1. hexagonal AuPt<sub>2</sub>Mg<sub>3</sub>La<sub>3</sub> (P-62m, No. 189): r2SCAN meta-GGA energy of formation -0.88 eV/atom
2. rhombohedral Al<sub>3</sub>RhY<sub>2</sub> (R-3m, No. 166): r2SCAN meta-GGA interband ε2 (3 eV) 11, interband ε2 (5 eV) 9.7
3. triclinic C<sub>18</sub>H<sub>14</sub>N<sub>4</sub>O<sub>6</sub>Zn (P-1, No. 2): r²SCAN+rVV10 shifted to the HSE06 gap refractive index at 589 nm (at 26° from a) 1.64, refractive index at 589 nm (at 25° from c) 2.14, refractive index at 589 nm (at 56° from b) 3.37
4. monoclinic Cr<sub>5</sub>S<sub>8</sub> (C2/m, No. 12): r2SCAN meta-GGA mean Bader basin volume (Cr) 9.4 Å³, mean Bader basin volume (S) 22.3 Å³
5. CsMoP2O7 (P21/c): r²SCAN+U distance to the next valence band of its spin 0.00 eV
6. type-V clathrate Si (P6<sub>3</sub>/mmc, No. 194): r2SCAN meta-GGA nearest neighbours (Si–Si) 2.32 Å
7. cubic Co<sub>6</sub>La<sub>12</sub>Ca (Im-3, No. 204): r2SCAN meta-GGA nearest neighbours (Co–Co) 2.27 Å, nearest neighbours (La–Co) 2.74 Å, nearest neighbours (Ca–La) 3.88 Å
8. tetragonal NbCu<sub>2</sub>LaBa<sub>2</sub>O<sub>8</sub> (I4/mcm, No. 140): r2SCAN meta-GGA mean spins with what they induce (Cu) 0.63 μB
9. trigonal Zr<sub>2</sub>HfBa<sub>3</sub>O<sub>9</sub> (P-3m1, No. 164): r2SCAN meta-GGA gap slope with pressure 15.7 meV/GPa, theoretical gap slope with log volume -2.61 eV, theoretical least direct gap slope with log volume -1.37 eV, hydrostatic bulk modulus 166 GPa
10. hexagonal Ga<sub>4</sub>Se<sub>3</sub>S (P6<sub>3</sub>mc, No. 186): r²SCAN+rVV10 nearest neighbours (Ga–S) 2.37 Å, nearest neighbours (Ga–Ga) 2.43 Å, nearest neighbours (Ga–Se) 2.44 Å
11. tetragonal Au<sub>4</sub>Pt<sub>4</sub>Pd (I4/mmm, No. 139): r2SCAN meta-GGA plasma frequency 5.96 eV, rms Fermi velocity 5.19 ×10⁵ m/s, resistivity times mean free path 8.15 ×10⁻¹⁶ Ω m², lowest plasma frequency 5.69 eV, highest plasma frequency 6.47 eV, resistivity times mean free path along best axis 7.02 ×10⁻¹⁶ Ω m²
12. rhombohedral Ga<sub>2</sub>Ru<sub>2</sub>V<sub>3</sub> (R-3m, No. 166): r2SCAN meta-GGA volume 13.6 Å³/atom
13. monoclinic HfMnY<sub>2</sub>O<sub>6</sub> (P2<sub>1</sub>/c, No. 14): r²SCAN+U shifted to the HSE06 gap onset of direct absorption at 1 per μm 4.65 eV, theoretical onset above band gap 0.02 eV, onset of direct absorption at 10 per μm 5.83 eV, direct absorption at 589 nm 0.00 per μm, efficiency of an ideal solar cell 0.5 μm thick by direct absorption 0.0 %
14. Cs2Co(CO3)2 (C2/m): r²SCAN+U+rVV10 distance to the next valence band of its spin 0.25 eV
15. cubic Ba<sub>4</sub>SiAs<sub>4</sub> (P-43n, No. 218): r²SCAN+rVV10 energy of formation -1.24 eV/atom
16. CeMgPd5P2 (P4/mmm): r2SCAN meta-GGA absorption of a small sphere in water (400 to 700 nm) 19 μm²/μm³, absorption of a small sphere in water (700 to 1350 nm) 3.7 μm²/μm³
17. K2NaGdF6 (Fm-3m): r2SCAN meta-GGA magnetisation 0.48 T
18. Fe5Rh (Cmmm): r2SCAN meta-GGA resistivity times mean free path along worst axis 15.8 ×10⁻¹⁶ Ω m², spin polarisation of current 52 %
19. orthorhombic PuLiRbTe<sub>3</sub> (Cmcm, No. 63): r²SCAN+rVV10 field gradient Vzz (Rb) 0.61 ×10²¹ V/m², field gradient's asymmetry (Rb) 0.14, quadrupole coupling size (Rb) 1.98 MHz, highest NQR line (Rb) 0.992 MHz, field gradient Vzz (Li) -0.043 ×10²¹ V/m², field gradient's asymmetry (Li) 0.69
20. orthorhombic SnIn<sub>3</sub>Sc<sub>4</sub> (Pmma, No. 51): r2SCAN meta-GGA field gradient Vzz (Sn) -17.3 ×10²¹ V/m², field gradient's asymmetry (Sn) 0.50
21. orthorhombic HfEuS<sub>3</sub> (Pnma, No. 62): r2SCAN meta-GGA elastic constant (C11) 158 GPa, elastic constant (C12) 42.2 GPa, elastic constant (C13) 64.6 GPa, elastic constant (C22) 156 GPa, elastic constant (C23) 38.8 GPa, elastic constant (C33) 105 GPa
22. orthorhombic Al<sub>4</sub>Pd<sub>2</sub>MgSc (Amm2, No. 38): r2SCAN meta-GGA reflectance (450 nm) 57 %, reflectance (550 nm) 54 %, reflectance (633 nm) 55 %, reflectance (650 nm) 55 %
23. monoclinic SbAs (C2/m, No. 12), 121Sb Mössbauer spectrum: r²SCAN+rVV10 isomer shift against InSb (Sb) -2.84 mm/s, quadrupole coupling (Sb) 7.61 mm/s, field gradient Vzz (Sb) -17.4 ×10²¹ V/m², field gradient's asymmetry (Sb) 0.19
24. orthorhombic Sc<sub>2</sub>YTe (Cmcm, No. 63): r²SCAN+rVV10 plasma frequency 2.39 eV, rms Fermi velocity 2.67 ×10⁵ m/s, resistivity times mean free path 25.1 ×10⁻¹⁶ Ω m², lowest plasma frequency 1.41 eV, highest plasma frequency 3.05 eV, resistivity times mean free path along best axis 15.8 ×10⁻¹⁶ Ω m²
25. rhombohedral MgBi<sub>2</sub>Se<sub>4</sub> (R-3m, No. 166): r²SCAN+rVV10 electron density of states mass 0.25 m_e, effective density of conduction states at 300 K 3.1e+18 per cm³, distance to the next conduction band 0.55 eV, hole mass 0.54 m_e, hole density of states mass 0.52 m_e, effective density of valence states at 300 K 9.3e+18 per cm³
26. orthorhombic HgMgTe<sub>2</sub> (Pmn2<sub>1</sub>, No. 31): r²SCAN with spin–orbit coupling valence spin splitting 0.00 meV, valence spin splitting coefficient α 0.24 eV Å, conduction spin splitting 0.00 meV, conduction spin splitting coefficient α 0.35 eV Å
27. triclinic C<sub>11</sub>H<sub>16</sub>ClNO<sub>2</sub> (P-1, No. 2): r²SCAN+rVV10 electrons per atom (filled shells, C 2p) 2.8, band centre from the valence band top (filled shells, C 2p) -4.60 eV, electrons per atom (filled shells, H 1s) 0.7, band centre from the valence band top (filled shells, H 1s) -4.87 eV, electrons per atom (filled shells, O 2p) 4.6, band centre from the valence band top (filled shells, O 2p) -3.45 eV
28. MgPd6In (I4mm): r2SCAN meta-GGA shear modulus 45.5 GPa, Young's modulus 124 GPa, Poisson ratio 0.36, density 10.4 g/cm³, hydrostatic bulk modulus 152 GPa, universal anisotropy index 1.8
29. AgGaTeS (Cc): r²SCAN+rVV10 bulk modulus 58 GPa
30. tetragonal Pt<sub>3</sub>YGe (P4mm, No. 99): r2SCAN meta-GGA shear modulus 53.0 GPa, Young's modulus 140 GPa, Poisson ratio 0.32, density 13.3 g/cm³, hydrostatic bulk modulus 132 GPa, universal anisotropy index 0.66
31. rhombohedral In<sub>2</sub>Ni<sub>9</sub>Mg (R-3m, No. 166): r2SCAN meta-GGA net moment 0.32 μB/atom
32. monoclinic VFeLaCaO<sub>6</sub> (Pc, No. 7): r²SCAN+U quadrupole coupling size (V) 6.54 MHz, highest NQR line (V) 1.40 MHz